First-principles data

[DFT (PBE)] PtPdTe4 [P21/c], (001) surface, 6.6 Å film: valence band maximum below the vacuum level = 4.34 eV
[DFT (PBEsol)] AlYO3 (aluminum yttrium oxide) [P3m1, no. 156], (11-20) facet, thickness t = 6.6 Å: valence band maximum below the vacuum level = 5.20 eV
[PBE0] ordered InP0.6Sb0.4 (11-20) [R3m, no. 160], thickness t = 6.5 Å: valence band maximum below the vacuum level = 5.63 eV
[HSE06@PBE] LiInS2 [R3m], (11-20) surface, 3.8 Å film: valence band maximum below the vacuum level = 7.08 eV
[rVV10] BiInI2Br4 [P1, no. 1], two-dimensional crystal, 3-layer-thick film: valence band maximum below the vacuum level = 6.68 eV
[DFT (PBE)] GeBi2Se2Te2 [R3m, no. 160], two-dimensional crystal, 1-layer-thick film (remark: doubtful): valence band maximum below the vacuum level = 5.87 eV
[SCAN] Sn2GeSiO8 (010) [Cmm2, no. 35], thickness t = 9.6 Å: valence band maximum below the vacuum level = 7.47 eV
[PBE0@PBE] cubic gallium nitride (110), thickness t = 4.8 Å: valence band maximum below the vacuum level = 6.83 eV; vs experimental value: GaN (P63mc): ionisation energy = 7.5 eV (p-type; sum of electron affinity and band gap)